* Ga3AlN4 (Cm), interstitial N: r2SCAN with HSE06 band edges number of unpaired electrons in the +2 charge state 1, number of unpaired electrons in the +1 charge state 2, number of unpaired electrons in the 0 charge state 1, number of unpaired electrons in the -1 charge state 0.00
* orthorhombic Co2 Ge3 Sc3 (Cmcm, no. 63), (100) surface, top layer Co2 Ge3 Sc3, then Co2 Ge3 Sc3: r2SCAN meta-GGA isotropic surface stress f (tensile positive) 1.1 N/m
* monoclinic Ca2 Mn1 O6 Sb1 (P21/m, no. 11): r2SCAN+U net magnetization 0.00 μ_B/atom
* hexagonal Ag2 Ba1 (P6/mmm, no. 191), (10-10) surface, top layer Ag, then Ba: r2SCAN meta-GGA isotropic surface stress f (tensile positive) 0.4 N/m
* monoclinic C2HAgN4O2 (P21/c, no. 14): HSE06 hybrid DFT calculated monolayer band gap 3.15 eV
* SrLaCuSe3 (Cmcm), (130) surface, ending in Cu over SrSe: r2SCAN+rVV10 surface formation energy 0.60 J/m^2
* β-indium(II) selenide, Cl dopant on a Se site: r2SCAN+rVV10 with HSE06 band edges (remark: further charges may be stable) (+1/-1) thermodynamic transition level above the valence band edge 1.14 eV, (+1/-1) thermodynamic transition level below the conduction band edge 0.06 eV
* Ba4Pt (P2/m), (100) surface, ending in Ba over Ba and Pt: r2SCAN+rVV10 outward shift δz of outer Ba atoms with respect to mid-slab -0.08 Å
* pseudocubic Si3P4 (P-43m), Si on P's site, in the growth that favours it most: r2SCAN with HSE06 band edges formation energy (charge +3, Fermi level at VBM) 1.80 eV, formation energy (charge +2, Fermi level at VBM) 1.18 eV, formation energy (charge +1, Fermi level at VBM) 0.82 eV, formation energy (charge 0, Fermi level at VBM) 1.36 eV, formation energy (charge -1, Fermi level at VBM) 2.62 eV
* A15 Nb3Au, (100) surface, top layer Nb, then Nb2Au: r2SCAN meta-GGA work function 3.73 eV
* tetragonal In1 Pd6 Ti1 (P4/mmm, no. 123), (101) surface, top layer half a plane of PdIn, then 2 Pd: r2SCAN meta-GGA surface formation energy 1.84 J/m^2
* double perovskite strontium zinc tungstate (P21/c, no. 14), O monovacancy, reduced coordinates (0.31, 0.24, 0.03), position 4e: HSE06 hybrid DFT (remark: further charges may be stable; The perfect crystal gains by a distortion that a defect or a carrier set off in another calculation, so it is probably unstable at 0 K, and these numbers are for the undistorted form) (+2/0) thermodynamic transition level above the valence band edge 3.54 eV, (+2/0) thermodynamic transition level below the conduction band edge 1.04 eV, (0/-1) thermodynamic transition level above the valence band edge 3.79 eV, (0/-1) thermodynamic transition level below the conduction band edge 0.79 eV